Calculated properties

Calculations on a C atom (in C6H18N3Sn; bonded to 3 H and N; C-N 1.47 Å; one of 5 alike) of the adsorbed product of the step Sn(NMe2)4 → Sn(NMe2)3* + NMe2* on bare monoclinic HfO2(-111) (coverage 0.76 per nm²) with HSE06 ΔSCF on r2SCAN+rVV10 geometries (remark: its lab check passed, but had no case like this; the product may have lower forms) yield a C 1s core-level binding energy (CLBE, from the surface's pre-adsorption vacuum level, aligned to one measured peak) of 291.22 eV.